Simulation summary

Crystal & Symmetry & Method & E$_{f}$ [eV per atom] \\
\hline
tetragonal Li$_{2}$BaI$_{4}$ & I$\bar{4}$2d, tetragonal & r2SCAN & -1.7 \\
orthorhombic Sr$_{6}$Fe(CN$_{2}$)$_{2}$N$_{3}$ & P2$_{1}$2$_{1}$2, orthorhombic & r2SCAN & -0.9 \\
tetragonal Ag$_{6}$SiO$_{4}$(SO$_{4}$) & I4$_{1}$/amd, tetragonal & r2SCAN & -1.1 \\
trigonal BaZnO$_{2}$ & P3$_{1}$21, trigonal & B3LYP & -2.3 \\
tetragonal SrCu$_{2}$O$_{2}$ & I4$_{1}$/amd, tetragonal & r2SCAN+U & -1.6 \\
double perovskite barium manganese tungstate & - & r2SCAN+U & -2.8 \\
Sr2OTe & P4/nmm & HSEsol & -2.4 \\
orthorhombic Nb$_{7}$B$_{4}$C$_{4}$ & Immm, orthorhombic & r2SCAN & -0.8 \\
trigonal GdTiTaO$_{6}$ & P312, trigonal & HSE06 & -3.3 \\
YTaCo4B4 & P4/mmm & PBEsol & -0.6 \\
BaCaTi2O6 & P4/mmm & HSE06 & -3.2 \\
cubic MgNi$_{3}$B & Pm$\bar{3}$m, cubic & r2SCAN & -0.2 \\
cubic ordered Mg$_{0.25}$Zn$_{0.75}$O & Pm$\bar{3}$m, cubic & r2SCAN+rVV10 & -2.0 \\
SrAlTaO5 & C2/c & r2SCAN+rVV10 & -3.4 \\
rhombohedral Ni$_{3}$Ge$_{2}$ & R$\bar{3}$m, rhombohedral & r2SCAN & -0.3 \\
orthorhombic Bi$_{2}$SiO$_{5}$ & Cmc2$_{1}$, orthorhombic & r2SCAN+rVV10 & -2.0 \\
tetragonal TbScGe & I4/mmm, tetragonal & r2SCAN & -0.9 \\
Heusler MgNi$_{2}$Sb & - & r2SCAN & -0.2 \\
A-site-ordered perovskite NdCu₃Fe₄O₁₂ & - & r2SCAN & -1.6 \\
orthorhombic ScZrGe$_{4}$ & Amm2, orthorhombic & r2SCAN & -0.6 \\
orthorhombic ScInS$_{3}$ & Cmc2$_{1}$, orthorhombic & r2SCAN & -1.4 \\
orthorhombic NbIrGe & Pnma, orthorhombic & PBEsol & -0.6 \\
rhombohedral Sc$_{2}$SnI$_{2}$ & R$\bar{3}$m, rhombohedral & r2SCAN & -1.1 \\
chalcopyrite AgAlTe$_{2}$ & - & r2SCAN+rVV10 & -0.4 \\